DFT results

Crystal & Space group & Case & Theory & Result & experiment \\
\hline
CaV2S3 & R-3c & - & r²SCAN & D$_{calc}$ 3.63 g/cm³; E$_{compound}$ − E$_{competing}$ phases 136 meV per atom; cohesion energy 4.94 eV per atom & - \\
YTaN & P4/nmm & - & r²SCAN & D$_{calc}$ 9.63 g/cm³; E$_{compound}$ − E$_{competing}$ phases 103 meV per atom; cohesion energy 6.83 eV per atom; electronic DOS g(E$_F$) 0.69 per eV per atom & - \\
NiTi2NbN5 & Cmcm & - & r²SCAN & D$_{calc}$ 6.03 g/cm³; E$_{compound}$ − E$_{competing}$ phases 92 meV per atom; cohesion energy 6.05 eV per atom & - \\
AgGaS$_2$ & P4$_2$/mbc & - & r²SCAN & D$_{calc}$ 4.86 g/cm³; cohesion energy 3.47 eV per atom & AgGaS2 (chalcopyrite, I-42d): density 4.72 g/cm³ (X-ray) \\
Mn$_2$GeAs & P$\bar{6}$m2 & - & r²SCAN & D$_{calc}$ 6.39 g/cm³; E$_{compound}$ − E$_{competing}$ phases 14 meV per atom; cohesion energy 3.60 eV per atom; electronic DOS g(E$_F$) 0.36 per eV per atom & - \\
GeNbO4 & C2/m & - & r²SCAN & D$_{calc}$ 6.04 g/cm³; E$_{compound}$ − E$_{competing}$ phases 59 meV per atom; cohesion energy 5.92 eV per atom & - \\
Pd$_5$Te$_3$ & C2 & - & r2SCAN+rVV10 & D$_{calc}$ 9.24 g/cm³; E$_{compound}$ − E$_{competing}$ phases 29 meV per atom; cohesion energy 4.06 eV per atom; electronic DOS g(E$_F$) 0.33 per eV per atom & - \\
U$_2$OsGa$_3$ & P6$_3$/mmc & - & r²SCAN & D$_{calc}$ 12.99 g/cm³; E$_{compound}$ − E$_{competing}$ phases -20 meV per atom; cohesion energy 4.99 eV per atom; electronic DOS g(E$_F$) 0.82 per eV per atom & - \\
B2PS & P-3m1 & - & r2SCAN+rVV10 & D$_{calc}$ 2.76 g/cm³; cohesion energy 5.23 eV per atom; electronic DOS g(E$_F$) 0.067 per eV per atom & - \\
Cu3Cd2Zn & R-3m & - & r2SCAN+rVV10 & D$_{calc}$ 9.21 g/cm³; E$_{compound}$ − E$_{competing}$ phases -2 meV per atom; cohesion energy 2.85 eV per atom; electronic DOS g(E$_F$) 0.32 per eV per atom & - \\
V2SiO4 & Fddd & - & r²SCAN & D$_{calc}$ 4.31 g/cm³; E$_{compound}$ − E$_{competing}$ phases 173 meV per atom; cohesion energy 6.07 eV per atom & - \\
Co$_2$HfSnO$_6$ & Ibca & - & r2SCAN+U+rVV10 & D$_{calc}$ 7.33 g/cm³ & - \\
Li3CaCuTe3 & I-4m2 & - & r2SCAN+rVV10 & D$_{calc}$ 4.60 g/cm³; E$_{compound}$ − E$_{competing}$ phases 48 meV per atom; cohesion energy 3.45 eV per atom & - \\
Ca4SnBi4 & P3m1 & - & r²SCAN & D$_{calc}$ 6.09 g/cm³; E$_{compound}$ − E$_{competing}$ phases 28 meV per atom; cohesion energy 3.11 eV per atom; electronic DOS g(E$_F$) 0.07 per eV per atom & - \\
CrRh$_3$O$_6$ & R$\bar{3}$m & - & r2SCAN+U & D$_{calc}$ 7.24 g/cm³; E$_{compound}$ − E$_{competing}$ phases 214 meV per atom & - \\
CuSc$_3$O$_5$ & C2/m & - & r²SCAN & D$_{calc}$ 4.00 g/cm³; E$_{compound}$ − E$_{competing}$ phases 103 meV per atom; cohesion energy 6.55 eV per atom & - \\
Sc$_2$Si$_5$Sb$_3$ & R3m & - & r2SCAN+rVV10 & D$_{calc}$ 4.22 g/cm³; E$_{compound}$ − E$_{competing}$ phases 238 meV per atom; cohesion energy 4.30 eV per atom; electronic DOS g(E$_F$) 0.42 per eV per atom & - \\
Sr2InAlO5 & Pbcn & - & r²SCAN & D$_{calc}$ 5.02 g/cm³; cohesion energy 5.46 eV per atom & - \\
BaMnCrO$_6$ & Pc & - & r2SCAN+U & D$_{calc}$ 4.44 g/cm³; E$_{compound}$ − E$_{competing}$ phases 37 meV per atom & - \\
Y$_2$BiO$_5$ & P2$_1$/c & spin polarisation off & r2SCAN+rVV10 & D$_{calc}$ 6.75 g/cm³; cohesion energy 6.09 eV per atom & - \\
Ge2Se5 & C2/c & - & r2SCAN+rVV10 & D$_{calc}$ 4.76 g/cm³; E$_{compound}$ − E$_{competing}$ phases 48 meV per atom; cohesion energy 3.30 eV per atom & - \\
NiRh$_2$O$_4$ & Imma & - & r2SCAN+U & D$_{calc}$ 7.09 g/cm³ & - \\
CsAgS & P4/nmm & - & r²SCAN & D$_{calc}$ 5.37 g/cm³; E$_{compound}$ − E$_{competing}$ phases 86 meV per atom; cohesion energy 2.91 eV per atom & - \\
LaTi$_4$Pd$_2$ & Pmmn & - & r²SCAN & D$_{calc}$ 6.71 g/cm³; E$_{compound}$ − E$_{competing}$ phases 50 meV per atom; cohesion energy 4.80 eV per atom; electronic DOS g(E$_F$) 0.99 per eV per atom & - \\
MnMoBO$_4$ & Pnma & - & r2SCAN+U & D$_{calc}$ 5.09 g/cm³; E$_{compound}$ − E$_{competing}$ phases 23 meV per atom & - \\
Ta$_4$V$_{13}$Cr$_3$B$_{16}$ & Pmmm & - & r²SCAN & D$_{calc}$ 7.93 g/cm³; E$_{compound}$ − E$_{competing}$ phases 61 meV per atom; cohesion energy 6.38 eV per atom; electronic DOS g(E$_F$) 0.25 per eV per atom & - \\
BPSe$_3$ & P$\bar{3}$ & - & r2SCAN+rVV10 & D$_{calc}$ 4.05 g/cm³; cohesion energy 3.80 eV per atom & - \\
LaAu2Pb2 & P4/nmm & - & r²SCAN & D$_{calc}$ 11.78 g/cm³; cohesion energy 3.76 eV per atom; electronic DOS g(E$_F$) 0.44 per eV per atom & - \\
Mo$_2$CoAs$_3$ & P6$_3$/mmc & - & r2SCAN+rVV10 & D$_{calc}$ 8.68 g/cm³; E$_{compound}$ − E$_{competing}$ phases 30 meV per atom; cohesion energy 4.64 eV per atom; electronic DOS g(E$_F$) 0.45 per eV per atom & - \\
FeInIrS$_5$ & Cc & - & r2SCAN+rVV10 & D$_{calc}$ 6.46 g/cm³; E$_{compound}$ − E$_{competing}$ phases 154 meV per atom; cohesion energy 4.28 eV per atom & - \\
ScAg$_2$Sn & Pnma & - & r²SCAN & D$_{calc}$ 7.50 g/cm³; E$_{compound}$ − E$_{competing}$ phases 199 meV per atom; cohesion energy 3.43 eV per atom; electronic DOS g(E$_F$) 0.71 per eV per atom & - \\
Ru$_2$VO$_4$F$_2$ & Pmn2$_1$ & - & r2SCAN+U & D$_{calc}$ 5.97 g/cm³; E$_{compound}$ − E$_{competing}$ phases 66 meV per atom; electronic DOS g(E$_F$) 0.27 per eV per atom & - \\